DFT results

- RaMgAcTaO₆ (P2₁/m): DFT (r2SCAN) magnetic moment 0.00 μ_B/atom
- CsMn2PO (I4mm): r²SCAN+rVV10 crystallographic density D_x 4.72 g/cm^3, ΔE vs. competing phases 140 meV/atom, energy of cohesion 3.92 eV per atom